DFT results

Q: What does r2SCAN meta-GGA give for cubic Cs2KYBr6 [Fm-3m] ((001) plane strained biaxially by +3.6%) (remark: doubtful)?
A: The hole mass (harmonic mean over directions) is 2.007 m_e.

Q: What does N12 give for Ba2MnZn2As2O2 [I4/mmm] (no spin)?
A: The density of states within about 0.4 eV of the Fermi level is 0.621 states/eV per atom.

Q: What does r²SCAN+SOC give for monoclinic C6F2N4S2 [P21/c] (under 6 GPa pressure)?
A: The mean electron effective mass is 1.10 m_e.

Q: What does r2SCAN meta-GGA give for tetragonal FeNi9Cu2 [P4/mmm] (-1.2% strain applied along the [001] axis)?
A: The volume is 10.7 Å³/atom.